Simulation summary

rhombohedral SrSc₂SnO₆ in R32 by PBEsol -> calculated VBM–CBM gap 1.30 eV
tetragonal Li₂TaPO₆ in P4/m, under 8 GPa by HSE06@PBE -> calculated smallest direct gap 4.842 eV
CoPtGeSi in Pmm2 by PBE (remark: doubtful) -> lattice parameter along the a axis 3.292 angstrom, lattice parameter b 3.380 angstrom
α-quartz silica, ε_biax = -1.2% in the (101̄0) plane by rigid-ion Morse (force field) -> strain-induced change in total energy 1.177 meV per atom, average in-plane stress (σ_xx + σ_yy)/2 (tensile > 0) -1.262 GPa
monoclinic MgZn₄O₅ in Cm, +1% biaxial strain in (100), no Poisson relaxation by PET-OMAD-S (machine-learned potential) -> strain-induced change in total energy 2.296 meV per atom, average in-plane stress (σ_xx + σ_yy)/2 (tensile > 0) 3.020 GPa
orthorhombic La₃TaO₇ in Cmmm by PBE (remark: doubtful) -> hole eff. mass (directional harmonic avg.) 2.101 m0
monoclinic Nb₂TaPdSi₄ in Pm by PET-OMat-S (machine-learned potential) -> G_H 52.50 GPa, Young's modulus (Voigt–Reuss–Hill average) 142.3 GPa, Poisson's ratio (Hill) 0.356, speed of sound (longitudinal, polycrystalline) 5.480 km/s, polycrystalline shear wave velocity 2.593 km/s, elastic-constant Debye temperature T_D 347.9 K
cubic In₂Cu in Fm3̄m by LDA -> softest optical mode frequency at q = 0 (negative if unstable) 127.6 cm-1
Ag2MnCoO3 in P212121 by PBE+U -> magnetization M 0.29 Bohr magnetons per atom
trigonal Hf₂TiS₆ in P3̄m1, ε_biax = +1.6% in the (0001) plane by PBE+D3(BJ) -> strain-induced change in total energy 5.081 meV per atom, average in-plane stress (σ_xx + σ_yy)/2 (tensile > 0) 2.573 GPa
trigonal AuPdSn₂ in P3̄m1 by r2SCAN -> calculated VBM–CBM gap 0.00 eV
rhombohedral Pd₅PbGe in R3m by PBE -> volume per atom 17.8 Å³ per atom
tetragonal AlSiGeTaO₈ in I4̄m2, ε_biax = +1% in the (001) plane by r2SCAN -> lattice parameter along the a axis 6.319 angstrom, unit-cell parameter c 6.125 angstrom, ρ 5.929 g/cc, mean NN distance 1.733 angstrom, shortest Ge–neighbor distance in the first coordination shell 1.759 angstrom, maximum first-shell bond length around germanium 1.759 angstrom
alpha-BaSnP₂O₈, +0.8% strain applied along the [001] axis by r2SCAN+D3(BJ)-ATM (remark: doubtful) -> hole eff. mass (directional harmonic avg.) 2.336 m0
Hf₃Se₅Te, free-standing 2D crystal, uniaxial ε = -1.6% along the shortest lattice translation by GLLB-SC -> calculated smallest direct gap 1.794 eV
tetragonal MgZn₅As₄ in P4̄2m by PBE -> ρ 5.025 g/cc, mean NN distance 2.575 angstrom, lattice parameter along the a axis 6.019 angstrom, unit-cell parameter c 5.936 angstrom, average distance from the Zn site to its 4 nearest neighbors 2.585 angstrom